Simulation summary

## LiPuOTe (P4/nmm)
r2SCAN results
mean Bader charge (Li): 0.86 e
mean Bader charge (Pu): 1.98 e
mean Bader charge (O): -1.33 e
mean Bader charge (Te): -1.50 e

## Ga6Sn (P4/nbm)
r2SCAN results
mean Bader charge (Ga): -0.05 e
mean Bader charge (Sn): 0.31 e

## V2S (P4/nmm)
r²SCAN+rVV10 results
mean Bader charge (V): 0.54 e
mean Bader charge (S): -1.08 e

## LaNiBi2 (P4/nmm)
r²SCAN+rVV10 results
mean Bader charge (La): 1.46 e
mean Bader charge (Ni): -0.36 e
mean Bader charge (Bi): -0.55 e